Computed values

According to DFT-HSE06, CsSbAsS4 (P-1, No. 2) has a calculated smallest direct gap of 2.53 eV and a calculated energy gap including spin-orbit interaction of 2.39 eV.
At the DFT-HSE06 level, NaTlS3 (Cmc21) shows a calculated smallest direct gap of 1.74 eV.
At the DFT-HSE06 level, InSiS3 (P-31m, No. 162) shows a calculated smallest direct gap of 2.86 eV.
At the DFT-HSE06 level, MoTmO4 (I41/amd, No. 141) (remark: 4f levels left out) shows a calculated smallest direct gap of 1.49 eV.
At the DFT-HSE06 level, BaNa2Si2O6 (P21, No. 4) shows a calculated smallest direct gap of 6.07 eV.
At the DFT-HSE06 level, In3AlSb4 (P-43m) shows a calculated smallest direct gap of 0.78 eV, a calculated energy gap including spin-orbit interaction of 0.53 eV, a density of 5.32 g/cm³ and a decomposition energy (negative if stable) of 9 meV per atom.
At the HSE06+D3 level, Al2BiSb (I-42d) shows a calculated smallest direct gap of 1.51 eV, a calculated energy gap including spin-orbit interaction of 1.07 eV, a density of 5.46 g/cm³ and a decomposition energy (negative if stable) of 41 meV per atom.
According to DFT-HSE06, 2H-TaLiS2 (P63/mmc, No. 194) has a calculated smallest direct gap of 2.15 eV.